Task: estimate the ωB97M-V/SMD//B3LYP-D4 result for the H3O⁺-promoted hydrolysis of the Si–N bond of the Si3N4 model cluster SiF3-N(SiH3)2 in water (microsolvated by 4 extra waters, 1 mol/L etchant, associative route) (remark: this method missed its lab check; probably too high, as the hydronium must stay beside the bond; ωB97M-V's Si-N barriers are far below those from measured etch rates).
Answer: Gibbs free energy barrier at 25 °C (largest rise from the reactants or any preceding minimum) 53.9 kJ/mol, log10 of the reaction rate per bond in 1/s from the Eyring equation at 25 °C with 1 M etchant 3.4 and log_10 of the per-bond second-order Eyring rate constant (M⁻¹ s⁻¹) at 25 °C in the dilute limit 3.4

Q: What does DFT (r2SCAN) give for an O atom (bonded to 3 In and 1 Zn; 2.82 Å from the defect) at interstitial H (charge -1; as a hydroxyl; nearest metals Ga at 2.5 Å, In at 2.7 Å, In at 2.9 Å, In at 2.9 Å and In at 3.0 Å) in amorphous 3:2:1 indium-gallium-zinc oxide (remark: not checked against measurements; a learned potential made the glass; it may ionize in a larger cell; metals trap two of the electrons, and in HSE06 such forms are almost never as stable as charge +1; includes a lasting rearrangement of the glass; without the cell's charged background, about 0.2 eV higher per unit of positive charge; with the core hole its sign may differ)?
A: The initial-state O 1s binding energy relative to the average for oxygen in the defect-free film is -0.35 eV and the O 1s binding energy shift without final-state effects, relative to the same atom in the absence of the defect is -0.06 eV.